First-principles data

Task: estimate the r2SCAN result for Ba2Mg2Pd in C2/c.
Answer: shortest Mg–Pd distance 2.68 angstrom and shortest Ba–Pd distance 3.26 angstrom

Q: What does r2SCAN give for La2Cu4GaGe3 in P-4m2?
A: The shortest Cu–Ge distance is 2.44 angstrom, the shortest Cu–Ga distance is 2.49 angstrom and the shortest La–Ge distance is 3.21 angstrom.

Q: What does r2SCAN give for BaSrF4 in P4/mmm?
A: The shortest Sr–F distance is 2.54 angstrom and the shortest Ba–F distance is 2.65 angstrom.

Q: What does r2SCAN give for NaMg(CO3)2 in R-3?
A: The shortest C–O distance is 1.28 angstrom, the shortest Mg–O distance is 2.08 angstrom and the shortest Na–O distance is 2.40 angstrom.

Task: estimate the r2SCAN result for BaCaZn3 in Cmcm.
Answer: closest Zn–Zn contact distance 2.60 angstrom, shortest Ca–Zn distance 3.16 angstrom and shortest Ba–Zn distance 3.45 angstrom

Q: What does r2SCAN+rVV10 give for Mg3HgCl8 in R-3m?
A: The shortest Mg–Cl distance is 2.51 angstrom and the shortest Hg–Cl distance is 2.65 angstrom.

Task: estimate the r2SCAN result for Tl2AgPu3O12 in C2/m.
Answer: shortest Pu–O distance 1.79 angstrom, shortest Ag–O distance 2.23 angstrom and shortest Tl–O distance 2.84 angstrom

Task: estimate the r2SCAN result for MgHF in Pmn21.
Answer: shortest Mg–H distance 1.94 angstrom and shortest Mg–F distance 1.98 angstrom

Task: estimate the r2SCAN result for Bi3InMo2O12 in C2/c.
Answer: shortest Mo–O distance 1.74 angstrom, shortest In–O distance 2.13 angstrom and shortest Bi–O distance 2.16 angstrom

Task: estimate the r2SCAN result for Co4AgAl5 in P4/mmm.
Answer: shortest Co–Al distance 2.43 angstrom and shortest Ag–Al distance 2.83 angstrom

Q: What does r2SCAN give for Mg6Pd5Sn in Immm?
A: The shortest Mg–Pd distance is 2.69 angstrom and the shortest Mg–Sn distance is 2.90 angstrom.

Task: estimate the r2SCAN+rVV10 result for CsCuSb2Cl8 in P-1.
Answer: shortest Cu–Cl distance 2.11 angstrom, shortest Sb–Cl distance 2.37 angstrom and shortest Cs–Cl distance 3.56 angstrom

Q: What does r2SCAN give for PrCoGe in P4/nmm?
A: The shortest Co–Ge distance is 2.49 angstrom and the shortest Pr–Co distance is 2.96 angstrom.

Q: What does r2SCAN+rVV10 give for La8Ge3Te4S in R-3m?
A: The shortest La–Ge distance is 3.05 angstrom, the shortest La–S distance is 3.07 angstrom and the shortest La–Te distance is 3.27 angstrom.

Q: What does r2SCAN+rVV10 give for AuIn5Se8 in C2?
A: The shortest In–Se distance is 2.56 angstrom and the shortest Au–Se distance is 2.58 angstrom.

Task: estimate the r2SCAN+U result for VSb2F8 in C2/c.
Answer: shortest Sb–F distance 1.89 angstrom and shortest V–F distance 2.07 angstrom